r2SCAN gives VSe in P6_3/mmc, hexagonal a bulk modulus B0 of 84 GPa.

r2SCAN predicts that Sc2Mo4Al3C3 in Cmcm has a bulk modulus B0 of 169 GPa.

r2SCAN+rVV10 gives BaSeF6 in R-3m, rhombohedral a bulk modulus B0 of 61 GPa.

PBEsol gives Cr3N in P6_322, hexagonal a bulk modulus B0 of 294 GPa.